| compound | method | remark | hopping diffusion barrier in the easiest direction [eV] | barrier for exchange with a surface atom [eV] |
|---|---|---|---|---|
| a single Ni adatom on Cu(100) under 1.5% of biaxial compression | r²SCAN+rVV10 | not checked against measurements | 0.627 | 0.991 |